First-principles data

hybrid DFT (HSE06) gives Ni2Ge in Pmmn, #59 a calculated band gap of 0.00 eV.